First-principles data

When the gas-phase protolysis AlH(CH3)2 + HN(CH3)2 → AlH(N(CH3)2)(CH3) + CH4 is calculated with ωB97M-V//ωB97X-D3(BJ), the ratio of the Eckart tunneling-corrected to the uncorrected rate constant for the highest TS at 100 °C is 2.8, the ratio of the Eckart tunneling-corrected to the uncorrected rate constant for the highest TS at 200 °C is 2, the ratio of the Eckart tunneling-corrected to the uncorrected rate constant for the highest TS at 300 °C is 1.6 and the ratio of the Eckart tunneling-corrected to the uncorrected rate constant for the highest TS at 400 °C is 1.4.
When HfCl4 + CH3CH2OH → Hf(CH3CH2O)Cl3 + HCl (gas-phase protonolysis) is calculated with ωB97M-V//ωB97X-D3(BJ), the ratio of the Eckart tunneling-corrected to the uncorrected rate constant for the highest TS at 100 °C is 1, the ratio of the Eckart tunneling-corrected to the uncorrected rate constant for the highest TS at 200 °C is 1, the ratio of the Eckart tunneling-corrected to the uncorrected rate constant for the highest TS at 300 °C is 1 and the ratio of the Eckart tunneling-corrected to the uncorrected rate constant for the highest TS at 400 °C is 1.
We ran ωB97M-V//ωB97X-D3(BJ) on Mo(CH2CHCH2)4 + HCl → Mo(CH2CHCH2)3Cl + CH3CHCH2 (gas-phase protonolysis) and found that its ratio of the Eckart tunneling-corrected to the uncorrected rate constant for the highest TS at 100 °C is 2.4, its ratio of the Eckart tunneling-corrected to the uncorrected rate constant for the highest TS at 200 °C is 1.7, its ratio of the Eckart tunneling-corrected to the uncorrected rate constant for the highest TS at 300 °C is 1.4 and its ratio of the Eckart tunneling-corrected to the uncorrected rate constant for the highest TS at 400 °C is 1.3.
When the gas-phase abstraction by OH from the copper aminoalkoxide Cu(dmap)2, yielding Cu(CH3N(CH3)CHCH(CH3)O)(dmap) and H2O (dmap: 1-dimethylamino-2-propoxide) is calculated with ωB97M-V//ωB97X-D3(BJ) (remark: spin-contaminated), the ratio of the Eckart tunneling-corrected to the uncorrected rate constant for the highest TS at 100 °C is 1, the ratio of the Eckart tunneling-corrected to the uncorrected rate constant for the highest TS at 200 °C is 1, the ratio of the Eckart tunneling-corrected to the uncorrected rate constant for the highest TS at 300 °C is 1 and the ratio of the Eckart tunneling-corrected to the uncorrected rate constant for the highest TS at 400 °C is 1.
We ran ωB97M-V//ωB97X-D3(BJ) on the gas-phase addition Mo((CH3)3CN)2Cl2 + H2O → Mo((CH3)3CNH)((CH3)3CN)(OH)Cl2 and found that its ratio of the Eckart tunneling-corrected to the uncorrected rate constant for the highest TS at 100 °C is 4.6, its ratio of the Eckart tunneling-corrected to the uncorrected rate constant for the highest TS at 200 °C is 2.5, its ratio of the Eckart tunneling-corrected to the uncorrected rate constant for the highest TS at 300 °C is 1.8 and its ratio of the Eckart tunneling-corrected to the uncorrected rate constant for the highest TS at 400 °C is 1.5.
When the gas-phase protolysis PtH(CH3)2Cp + H2 → PtH2(CH3)Cp + CH4 is calculated with ωB97M-V//ωB97X-D3(BJ), the ratio of the Eckart tunneling-corrected to the uncorrected rate constant for the highest TS at 100 °C is 1.8, the ratio of the Eckart tunneling-corrected to the uncorrected rate constant for the highest TS at 200 °C is 1.4, the ratio of the Eckart tunneling-corrected to the uncorrected rate constant for the highest TS at 300 °C is 1.3 and the ratio of the Eckart tunneling-corrected to the uncorrected rate constant for the highest TS at 400 °C is 1.2.
When the gas-phase oxygen transfer Rh(MeCp) + N2O → RhO(MeCp) + N2 is calculated with ωB97M-V//ωB97X-D3(BJ), the Eckart tunneling correction factor at 100 °C for the highest transition state on the triplet path is 1, the Eckart tunneling correction factor at 200 °C for the highest transition state on the triplet path is 1, the Eckart tunneling correction factor at 300 °C for the highest transition state on the triplet path is 1 and the Eckart tunneling correction factor at 400 °C for the highest transition state on the triplet path is 1.
When WOCl4 + CH3CH2OH → WO(CH3CH2O)Cl3 + HCl (gas-phase protonolysis) is calculated with ωB97M-V//ωB97X-D3(BJ), the ratio of the Eckart tunneling-corrected to the uncorrected rate constant for the highest TS at 100 °C is 1, the ratio of the Eckart tunneling-corrected to the uncorrected rate constant for the highest TS at 200 °C is 1, the ratio of the Eckart tunneling-corrected to the uncorrected rate constant for the highest TS at 300 °C is 1 and the ratio of the Eckart tunneling-corrected to the uncorrected rate constant for the highest TS at 400 °C is 1.